Calculated properties

An N atom (in H3N2; bonded to H and N, and to Ge of the surface) of the adsorbed product of the step N2H4 → NHNH2* + H* (N2H4 dissociates at a bond to H) on clean Ge(100)-p(2×2) with buckled dimers (areal coverage of 0.78 per square nanometer) was studied in HSE06 ΔSCF on r2SCAN+rVV10 geometries (remark: the product may have lower forms), where its N 1s core-level binding energy (CLBE, from the surface's pre-adsorption vacuum level, aligned to one measured peak) equals 404.11 eV.
Within r2SCAN ΔSCF on r2SCAN+rVV10 geometries, an N atom (in H3N2; bonded to 2 H and N, and to Ta of the surface) of the adsorbed product of the step N2H4 → NHNH2* + H* (N2H4 dissociates at a bond to H) on bare Ta(110) slab (areal coverage of 0.81 per square nanometer) (remark: the product may have lower forms) is found to have a N 1s binding energy (referenced to the Fermi level, calibrated to one measured line) of 400.50 eV.
An N atom (bonded to 2 C and Hf; accepting an H bond from O; one of 4 alike) of intact adsorbed Hf(NEt2)4 on amorphous Al$_{2}$O$_{3}$ surface at a coverage of 7.2 OH per nm² (areal coverage of 0.45 per square nanometer) was studied in HSE06 ΔSCF on r2SCAN+rVV10 geometries (remark: its lab check passed, but had no case like this; one small patch, and a learned potential made the glass; the surface is metastable, as it has a lower form; at best metastable, as a reacted form is lower), where its N 1s core-level binding energy (CLBE, from the surface's pre-adsorption vacuum level, aligned to one measured peak) equals 401.79 eV.
An N atom (in NH2; bonded to 2 H, and to 2 Pd of the surface; one of 2 alike) of the adsorbed product of the step N2H4 → NH2* + NH2* (N2H4 dissociates at its N-N bond) on bare Pd(111) slab (areal coverage of 0.95 per square nanometer) was studied in PBEsol ΔSCF on r2SCAN+rVV10 geometries (remark: the product may have lower forms), where its N 1s binding energy (referenced to the Fermi level, calibrated to one measured line) equals 397.93 eV.
Within PBEsol ΔSCF on r2SCAN+rVV10 geometries, an N atom (in C4H10N; bonded to 2 C, and to 2 Mo of the surface) of reacted Hf(NEt2)4 (split into C12H30HfN3 (on O) and C4H10N (on Mo)) on O-covered Mo(110) (0.50 ML, threefold sites, 2×1) (areal coverage of 0.55 per square nanometer) (remark: its lab check passed, but had no case like this; other products may be lower) is found to have a N 1s binding energy (referenced to the Fermi level, calibrated to one measured line) of 398.26 eV.
An N atom (bonded to C and W, and to Ti of the surface) of intact adsorbed W(NtBu)2(NMe2)2 on clean C54 TiSi$_{2}$(001) surface (areal coverage of 0.64 per square nanometer) was studied in r2SCAN ΔSCF on r2SCAN+rVV10 geometries (remark: its lab check passed, but had no case like this; the thin slab distorts; the surface is metastable, as it has a lower form; partly dissociated, with a bond stretched by over 18%; a bond of the surface opens), where its N 1s binding energy (referenced to the Fermi level, calibrated to one measured line) equals 396.35 eV.
Within PBEsol ΔSCF on r2SCAN+rVV10 geometries, a surface N atom (bonded to 3 Ti, and to In of the adsorbate; level with the adsorbate-free surface's top heavy atom) beside the adsorbed product of the step N-H* + InMe3 → N-InMe2* + CH4 on TiN(111) slab capped by a complete layer of NH in place of the next N plane (areal coverage of 1.08 per square nanometer) (remark: its lab check passed, but had no case like this; an idealized termination; the product may have lower forms) is found to have a N 1s binding energy (referenced to the Fermi level, calibrated to one measured line) of 396.25 eV and a ΔBE(N 1s) vs. the substrate peak of -1.19 eV.
An N atom (bonded to 2 C and Ta, and to Hf of the surface; N-C 1.49 Å, N-Ta 2.08 Å, N-surface Hf 2.36 Å) of intact adsorbed Ta(NMe2)5 on fluorinated monoclinic HfO$_{2}$(-111) surface (18.3 F/nm²) (areal coverage of 0.76 per square nanometer) was studied in HSE06 ΔSCF on r2SCAN+rVV10 geometries (remark: its lab check passed, but had no case like this; the surface is metastable, as it has a lower form; a bond of the surface opens), where its N 1s core-level binding energy (CLBE, from the surface's pre-adsorption vacuum level, aligned to one measured peak) equals 406.52 eV.
Within HSE06 ΔSCF, an N atom (bonded to 1 H at 1.03 Å and 3 Si at 1.88 to 1.90 Å; bonded to the added H; 0.8 Å into the 4H-SiC from the interface) at interstitial H (charge +1; at the interface) in a stack of nitrided SiO$_{2}$/4H-SiC(11-20) (remark: atoms' shifts narrowly missed their lab check; one small model of the interface) is found to have a N 1s CEBE (zero at E$_{V}$ of 4H-SiC, scale calibrated to one measured line) of 398.85 eV.
Within PBEsol ΔSCF on r2SCAN+rVV10 geometries, a surface N atom (bonded to 2 H, and to C of the adsorbate; accepting an H bond from N, donating an H bond to N; 1.8 Å above the adsorbate-free surface's top heavy atom) beside reacted CO2 (turned into CH2NO2 (with NH2 from the slab, on Al)) on (0001) face of AlN with three quarters of its outermost aluminum atoms bound to NH$_{2}$ and the remainder to NH$_{3}$ (areal coverage of 1.00 per square nanometer) (remark: its lab check passed, but had no case like this; the slab has an unscreened polarization field; the slab's own field lowers the top's lines by roughly 0.55 eV against the substrate's; other products may be lower) is found to have a N 1s core-level binding energy (CLBE, from the surface's pre-adsorption vacuum level, aligned to one measured peak) of 403.61 eV and a ΔBE(N 1s) vs. the substrate peak of 2.77 eV.
An N atom (bonded to 3 Si, and to Si of the surface) of intact adsorbed trisilylamine on bare Si$_{0.5}$Ge$_{0.5}$(100) in the p(2×2) buckled-dimer reconstruction (areal coverage of 0.82 per square nanometer) was studied in PBEsol ΔSCF on r2SCAN+rVV10 geometries (remark: its lab check passed, but had no case like this; one random arrangement of the alloy; at best metastable, as a reacted form is lower), where its N 1s core-level binding energy (CLBE, from the surface's pre-adsorption vacuum level, aligned to one measured peak) equals 404.10 eV.
Within PBEsol ΔSCF on r2SCAN+rVV10 geometries, an N atom (in a molecule with no bond to the surface; bonded to 2 H and C; accepting an H bond from O, donating 2 H bonds to O) of intact adsorbed tBuNH2 on amorphous SiO$_{2}$ surface at a coverage of 4.1 OH per nm² (areal coverage of 0.69 per square nanometer) (remark: its lab check passed, but had no case like this; one small patch, and a learned potential made the glass; the surface is metastable, as it has a lower form; at best metastable, as a reacted form is lower) is found to have a N 1s core-level binding energy (CLBE, from the surface's pre-adsorption vacuum level, aligned to one measured peak) of 404.79 eV.